(1 1 0) B2 Mn1 Rh5 Sc2 surface [P4/mbm], terminated by ScRh2 over B / r2SCAN / vacuum work function 4.31 eV
Ti3Te5 [P-1], (01-1) surface, ending in half a plane of Ti over 5 Te, Ti and 3 Ti / r2SCAN+rVV10 / local magnetic moment of the topmost Ti atoms 0.95 μB